## IrPtSi2 [#26]
BEEF-vdW results
mean density of states in a window of roughly ±0.2 eV centred on EF: 0.158 states/eV per atom

## Mg2LaAg [#216]
DFT-PBEsol results
mean density of states in a window of roughly ±0.2 eV centred on EF: 0.514 states/eV per atom
mean Fermi speed: 3.487 10⁵ m/s
VRH shear modulus G: 21.10 GPa
Hill-averaged Young's modulus: 55.61 GPa
C11: 70.81 GPa
C12: 40.82 GPa

## HfTiTe4 [P2/m], at 4.5 GPa
HSE06+D3(BJ) results
mean density of states in a window of roughly ±0.2 eV centred on EF: 0.237 states/eV per atom

## yuanjiangite (AuSn), +2% uniaxial deformation along [1-100]
DFT-PBEsol results
mean density of states in a window of roughly ±0.2 eV centred on EF: 0.333 states/eV per atom
mean Fermi speed: 11.33 10⁵ m/s
E(ε) − E(0): 1.256 meV atom⁻¹
applied uniaxial stress (σ > 0 for tension): 0.904 GPa